- intermetallic Pt3Cu2 (P4/m, #83), (110) surface, 12.9 Å film: HSE computed energy gap 0.00 eV
- In2Al6AsSb7 (P3m1, #156), Pb substitutional on In (Pb_In) (next to 3 As and 1 Sb), 1 in 6: r²SCAN substitution energy E_sub 1.16 eV
- titanium manganese gallium carbide TiMnGaC (P63mc, #186): r²SCAN (remark: doubtful; without LO-TO splitting) ω_max(Γ) 637 1/cm
- YPdBC (P4/nmm): r²SCAN unit-cell edge length a 3.739 Å, lattice constant c 7.769 Å